{"formula": "TaTi2Se6", "sg": "C2/m", "xc": "SCAN", "remark": "doubtful: it includes the strain energy of another functional's geometry", "E_f [eV atom⁻¹]": -1.11}
{"formula": "Au2CuSn3", "sg": "C2/m", "xc": "DFT-PBEsol", "remark": "doubtful: it includes the strain energy of another functional's geometry", "E_f [eV atom⁻¹]": -0.17}